Simulation summary

r2SCAN on HSE06 geometries predicts that Os on the Si site in β-N4Si3 (spin-1/2 center with charge +1, near-Cs symmetry) has a spin population summed over all N atoms of 0.42 electrons, a spin population summed over all Os atoms of 0.54 electrons and a spin population summed over all Si atoms of 0.04 electrons.

DD-PBE0 on HSE06 geometries predicts that N on the O site in O4SiZr (I41/amd) (+3 charge state, S = 1, near-C1 symmetry) (remark: this charge is never the stable one; a lower, rearranged state exists) has a spin population summed over all N atoms of 1.51 electrons, a spin population summed over all O atoms of 0.46 electrons, a spin population summed over all Si atoms of 0.02 electrons and a spin population summed over all Zr atoms of 0.02 electrons.